Simulation summary

With PBE, we obtain for In2AlAs3 (P3m1) a lattice constant a of 4.266 Å, a lattice constant c of 10.46 Å, a density of 4.847 g/cm³ and a mean distance to the nearest neighbour of 2.574 Å.